Computed values

PBEsol predicts that TiRuCoP₂ in I4̄m2 (remark: without LO-TO splitting) has a highest phonon wavenumber at q = 0 (without LO–TO splitting) of 572 cm⁻¹.
BEEF-vdW gives In₅As₂Sb₃ in Imm2 (-4.5% (001) biaxial strain) (remark: without LO-TO splitting) a highest phonon wavenumber at q = 0 (without LO–TO splitting) of 205 cm⁻¹.
PET-OMat-S (machine-learned potential) predicts that Lu6In3PN2 in C2/m (remark: without LO-TO splitting) has a highest phonon wavenumber at q = 0 (without LO–TO splitting) of 393 cm⁻¹.
HSE06 predicts that MnAl in Cmcm (remark: without LO-TO splitting) has a highest phonon wavenumber at q = 0 (without LO–TO splitting) of 363 cm⁻¹.
rVV10 gives Pb₂BiNbO₆ in R3 (at the lattice parameters of Sn₂BiNbO₆) (remark: without LO-TO splitting) a highest phonon wavenumber at q = 0 (without LO–TO splitting) of 673 cm⁻¹.
PBEsol gives LaPbSbO₆ in P312 (at a pressure of 15 GPa) (remark: without LO-TO splitting) a highest phonon wavenumber at q = 0 (without LO–TO splitting) of 714 cm⁻¹.
r2SCAN predicts that CsMg₄PAs₂ in P4/mmm (at a pressure of 4.5 GPa) (remark: without LO-TO splitting) has a highest phonon wavenumber at q = 0 (without LO–TO splitting) of 347 cm⁻¹.
r2SCAN predicts that BeCu₂SnSeS₃ in P1 (remark: without LO-TO splitting) has a highest phonon wavenumber at q = 0 (without LO–TO splitting) of 502 cm⁻¹.
MACE-MPA-0 (machine-learned potential) gives VSe in P63/mmc (+2% uniaxial strain along [0001]) (remark: not the ground state; without LO-TO splitting) a highest phonon wavenumber at q = 0 (without LO–TO splitting) of 201 cm⁻¹.
PET-OMat-S+D3(BJ) (machine-learned potential) gives In₃Ga₂Al₂Sb₇ in R3m (remark: without LO-TO splitting) a highest phonon wavenumber at q = 0 (without LO–TO splitting) of 317 cm⁻¹.
r2SCAN predicts that Ti₅MoCo₄ in P4/mmm (-0.75% (110) biaxial strain) (remark: without LO-TO splitting) has a highest phonon wavenumber at q = 0 (without LO–TO splitting) of 344 cm⁻¹.
HISS predicts that L12 VRh₃ (uniaxial strain ε = +2.4% along [001]) (remark: without LO-TO splitting) has a highest phonon wavenumber at q = 0 (without LO–TO splitting) of 260 cm⁻¹.
optB88-vdW predicts that HfSnSe₂Te₂ in P3̄m1 (remark: without LO-TO splitting) has a highest phonon wavenumber at q = 0 (without LO–TO splitting) of 198 cm⁻¹.
r2SCAN gives WSe3 in Im-3 (remark: without LO-TO splitting) a highest phonon wavenumber at q = 0 (without LO–TO splitting) of 273 cm⁻¹.
r2SCAN gives CdAlGaSe3Te in P1 (+3% biaxial strain in the (100) plane, other dimensions held) (remark: without LO-TO splitting) a highest phonon wavenumber at q = 0 (without LO–TO splitting) of 338 cm⁻¹.
PET-OMat-S (machine-learned potential) predicts that V2GaC in P63/mmc (remark: without LO-TO splitting) has a highest phonon wavenumber at q = 0 (without LO–TO splitting) of 685 cm⁻¹.